{"compound": "gas-phase dissociative ionization e⁻ + PhEt → C8H9 (SMILES C[CH]c1ccccc1) + H⁺ + 2 e⁻", "system": "parent molecule: ethylbenzene", "method": "r²SCAN-D4//ωB97X-D3(BJ)", "thermochemical threshold at 0 K [eV]": 17.03}